[r2SCAN+rVV10] a shorted capacitor of polar (Pca21) Hf0.5Zr0.5O2 (001) between N-ended TiN(111) electrodes, 8 cation planes thick, ordered alloy, rock-salt TiN strained to fit the film, abrupt single-domain model, polarization counted from cubic fluorite, with 1/2 O added for each outermost cation at its top interface, polarized toward the top interface, at the interface that the polarization points away from (remark: not checked against measurements; an electrode reconstructed): distance between the film's outermost cation plane and the first electrode plane = 3.61 Å, rumpling of the electrode's first atomic plane = 0.25 Å, areal Bader charge density of the nearer half of the electrode = 2.29 e/nm², mean Bader charge on the outermost oxygen atoms of the film = -1.29 e, greatest out-of-plane protrusion of the film's O atoms past its interfacial cation layer = 1.32 Å